BaPbLuTaO6 in R3 was studied in HSE06 with spin-orbit coupling, where its offset of the smallest direct gap above the band gap from the HSE06 hybrid functional with spin-orbit interaction equals 0.33 eV and its HSE06 VBM valley splitting equals 11 meV.

Within r2SCAN, KZn₄SnAs₂ in P6̄m2 is found to have a V/N of 22.8 Å3/atom.

half-Heusler YPdBi (element: Pd) was studied in r2SCAN, with a core hole, where its average Pd 3d5/2 core-electron binding energy (CEBE) in the core-hole approach equals 337.22 eV and its site-to-site spread in Pd 3d5/2 binding energy (max − min) equals 0.00 eV.

Within r2SCAN, LiLa2Ga in Fm-3m is found to have a ΔEf of -0.34 eV per atom.

LiAlAs₂O₇ in C2 was studied in r2SCAN+rVV10, where its ΔEf equals -2.03 eV per atom.

Within r2SCAN, perovskite KTaO₃ (temperature: 300, carriers: electrons, doping: 19) is found to have a polar optical phonon (POP) fraction of intrinsic electron scattering at room temperature of 97 %, a polar optical phonon scattering rate of electrons in the pure crystal at room temperature of 31.2 per ps and an electrical conductivity at an electron concentration of 10¹⁹ cm⁻³ and 300 K (AMSET) of 362 S/cm.

Within r2SCAN, PrGaO₃ in Pnma (remark: 4f moments left out) is found to have a magnetic moment per atom of 0.00 μB per atom.

LaIrGa in I4₁md was studied in PBEsol with the coupling to phonons, where its electronic heat capacity coefficient γel equals 7.95 mJ/(mol K²).

Within HSE06, WTcSb in F4̄3m is found to have a calculated Eg of 0.00 eV.

Within r2SCAN, Rh₄Sn₇ in I4mm is found to have a V/N of 20.3 Å3/atom.

Within r2SCAN, HfSb₂ in P4/nmm is found to have a ΔEf of -0.40 eV per atom.

Ca(N₃)₂ in C2/m was studied in r2SCAN, of the electrons alone, at long wavelengths, where its optical refractive index equals 1.636 and its Δn equals 0.530.

Within HSE06, ordered In₀.₅Ga₀.₅S in Pmn2₁ is found to have a calculated Eg of 2.45 eV.

KCeNi₂Sb₂ in P3̄m1 was studied in PBE, where its ΔEf equals -0.53 eV per atom.

Within HSE06, Ba₃Ga₂TiO₈ in Pc is found to have a calculated Eg of 3.81 eV.

Sr₄PtO₆ in R3̄c (element: Sr) was studied in r2SCAN, harmonic, where its r2SCAN frequency of the lowest optical mode at Γ (negative values denote imaginary frequencies) equals 82 1/cm, its r2SCAN maximum zone-center phonon frequency without the nonanalytic correction equals 564 1/cm, its lowest wavenumber of the cell-doubling phonons calculated with r2SCAN (negative if imaginary) equals 58 1/cm, its wavenumber of the largest imaginary mode at the r²SCAN level (written as negative, 0 if absent) equals 0 1/cm, its max. phonon freq. (r2SCAN) equals 579 1/cm and its r2SCAN phonon frequency averaged over all modes equals 279 1/cm.

Y₂Tl₂C in P3̄m1 was studied in r2SCAN+rVV10, where its ρ_calc equals 8.57 g/cm^3, its signed distance to the hull of all other phases (positive above) equals 21 meV/atom, its atomization energy per atom equals 4.68 eV per atom and its DOS(EF) equals 0.49 per eV per atom.

Within r2SCAN, LuRu₂Si₂ in I4/mmm is found to have a spectral width of the hyperbolic region of 0.00 eV, a CIE 1976 a,b chroma of 7, a L* colour parameter of 74, a red–green coordinate a* of -2, a CIELAB b* of 6 and a minimum plasma frequency over polarization directions of 4.31 eV.

LiScIn₂F₆ in Fm3̄m was studied in an optimally tuned hybrid with spin-orbit coupling, where its calculated Eg equals 5.48 eV.

Within r2SCAN+rVV10, HgPO₃Cl in P2₁ is found to have a ΔEf of -1.65 eV per atom.

CsLuCdTe3 in Cmcm was studied in HSE06, where its calculated Eg equals 2.25 eV.

NaReP₂ in P6₃/mmc was studied in r2SCAN+rVV10 with independent particles and G0W0's gap, at 1064 nm, where its birefringence Δn at 1064 nm for a photon energy below the direct gap equals 1.099 and its refractive index at 1064 nm (for photon energies below the direct gap) equals 3.90.

Within r2SCAN, Ca4Ga2As2S3 in R3m is found to have a calculated Eg of 0.77 eV.

Within r2SCAN, Cs₃BiBr₆ in P4₂/m is found to have a V/N of 40.4 Å3/atom.